First-principles data

r²SCAN+rVV10 gives La₂SnBi in Cmcm a mean Bader basin volume (La) of 25.8 Å³, a mean Bader basin volume (Sn) of 39.0 Å³ and a mean Bader basin volume (Bi) of 46.5 Å³.
r²SCAN gives YMgCo in C2/m a mean Bader basin volume (Y) of 19.7 Å³, a mean Bader basin volume (Mg) of 18.5 Å³ and a mean Bader basin volume (Co) of 27.2 Å³.
r²SCAN gives YCuZn₄ in Pmma a mean Bader basin volume (Y) of 16.1 Å³, a mean Bader basin volume (Cu) of 15.2 Å³ and a mean Bader basin volume (Zn) of 16.9 Å³.
r²SCAN gives PbCeV₂O₈ in I4̄m2 a mean Bader basin volume (Pb) of 18.4 Å³, a mean Bader basin volume (Ce) of 15.6 Å³, a mean Bader basin volume (V) of 7.6 Å³ and a mean Bader basin volume (O) of 15.7 Å³.
r²SCAN predicts that Mn5Co6Al in Cmmm has a mean Bader basin volume (Mn) of 10.5 Å³, a mean Bader basin volume (Co) of 13.2 Å³ and a mean Bader basin volume (Al) of 5.5 Å³.
r²SCAN+rVV10 predicts that AgCuCl6 in P-1 has a mean Bader basin volume (Ag) of 18.6 Å³, a mean Bader basin volume (Cu) of 11.4 Å³ and a mean Bader basin volume (Cl) of 28.6 Å³.
r²SCAN gives SrAg3Zn in P63/mmc a mean Bader basin volume (Sr) of 19.2 Å³, a mean Bader basin volume (Ag) of 25.2 Å³ and a mean Bader basin volume (Zn) of 15.3 Å³.
r²SCAN gives V₂Ru in I4/mmm a mean Bader basin volume (V) of 10.8 Å³ and a mean Bader basin volume (Ru) of 18.0 Å³.
r²SCAN gives Sc4Ni2PdIn in R-3m a mean Bader basin volume (Sc) of 11.4 Å³, a mean Bader basin volume (Ni) of 22.1 Å³, a mean Bader basin volume (Pd) of 26.5 Å³ and a mean Bader basin volume (In) of 26.8 Å³.
r²SCAN+rVV10 predicts that KBaInSb2 in C2/m has a mean Bader basin volume (K) of 25.6 Å³, a mean Bader basin volume (Ba) of 32.9 Å³, a mean Bader basin volume (In) of 28.6 Å³ and a mean Bader basin volume (Sb) of 55.0 Å³.
r²SCAN+rVV10 predicts that double perovskite Cs₂CuSbBr₆ has a mean Bader basin volume (Cs) of 37.7 Å³, a mean Bader basin volume (Cu) of 12.6 Å³, a mean Bader basin volume (Sb) of 20.6 Å³ and a mean Bader basin volume (Br) of 35.2 Å³.
r²SCAN gives Pt4AuP in C2/c a mean Bader basin volume (Pt) of 17.2 Å³, a mean Bader basin volume (Au) of 18.1 Å³ and a mean Bader basin volume (P) of 10.3 Å³.
r²SCAN predicts that ZrPdAgZn in F4̄3m has a mean Bader basin volume (Zr) of 13.7 Å³, a mean Bader basin volume (Pd) of 20.7 Å³, a mean Bader basin volume (Ag) of 19.3 Å³ and a mean Bader basin volume (Zn) of 14.3 Å³.
r²SCAN+rVV10 predicts that Pb₃Se₂I₂ in C2/m has a mean Bader basin volume (Pb) of 26.7 Å³, a mean Bader basin volume (Se) of 35.3 Å³ and a mean Bader basin volume (I) of 49.0 Å³.
r²SCAN+rVV10 predicts that C₁₁H₉FN₂O₅ in P1̄ has a mean Bader basin volume (C) of 8.5 Å³, a mean Bader basin volume (H) of 4.5 Å³, a mean Bader basin volume (O) of 16.8 Å³, a mean Bader basin volume (N) of 13.0 Å³ and a mean Bader basin volume (F) of 15.9 Å³.
r²SCAN+rVV10 gives Cs₃SbSeS₃ in R3c a mean Bader basin volume (Cs) of 38.8 Å³, a mean Bader basin volume (Sb) of 20.1 Å³, a mean Bader basin volume (Se) of 42.5 Å³ and a mean Bader basin volume (S) of 37.5 Å³.